Simulation summary

SnCd6SeTe6 in #8 was studied in PET-OMAD-S (machine-learned potential) (remark: doubtful), where its modulus of rigidity (Hill average) equals 21.93 GPa, its VRH-averaged elastic modulus E equals 57.73 GPa, its Poisson's ratio ν_H in the Hill approximation equals 0.316, its longitudinal sound velocity v_l (polycrystalline) equals 3.353 km s⁻¹, its speed of sound (shear waves, polycrystal) equals 1.738 km s⁻¹ and its elastic-constant Debye temperature T_D equals 193.6 K.

Within GGA-PBE, ZrCoH3 (zirconium cobalt hydride) in #63 (ferromagnetic) is found to have a total magnetic moment per atom of 0.1 μB per atom.